According to DD-RSH-CAM, TlSmS2 in R-3m (remark: 4f levels left out) has a computed band-gap energy of 2.42 eV.
At the HSE06+D3 level, CsPrZnTe₃ in Cmcm, No. 63 (remark: 4f levels left out) shows a computed band-gap energy of 1.86 eV. When it is measured, the band gap is 2.12 eV (orthorhombic, approximate).
At the HSE level, Ra₃SrN₂F₂ in Cm, No. 8 shows a computed band-gap energy of 1.79 eV.
At the HSE level, Na6CeO5 in Cmcm shows a computed band-gap energy of 3.83 eV.
According to r2SCAN+U, MnPdO₄ in P2/m, No. 10 has a computed band-gap energy of 0.14 eV.
At the r²SCAN level, Ca₃Si₂As₄ in P2₁/c, No. 14 shows a computed band-gap energy of 1.12 eV.
According to r²SCAN, Mn₂FeAl₃ in P4/mmm, No. 123 has a computed band-gap energy of 0.00 eV.
According to HSE, Mg2CdZnS4 in Pmn21 has a computed band-gap energy of 3.59 eV.
According to HSE, zircon-type scandium arsenate has a computed band-gap energy of 6.00 eV.
At the r2SCAN+rVV10 level, YPS4 in P-1 shows a computed band-gap energy of 2.37 eV.
According to HSE, Al₅Sb₃Te₃ in Pmm2, No. 25 has a computed band-gap energy of 1.50 eV.
According to r²SCAN, CdSc2O4 in Fd-3m has a computed band-gap energy of 3.44 eV.
At the r²SCAN level, sphalerite zinc telluride shows a computed band-gap energy of 1.78 eV. When it is measured, the band gap is 2.26 eV (cubic, 300 K).
According to HSE, MgGaF₅ in C222₁, No. 20 has a computed band-gap energy of 8.41 eV.
According to r²SCAN, La₅Ir₁₉P₁₂ in P-62m, No. 189 has a computed band-gap energy of 0.00 eV.
According to DD-RSH-CAM with spin-orbit coupling, Rb₂HgSnTe₄ in I-42m, No. 121 has a computed band-gap energy of 1.44 eV.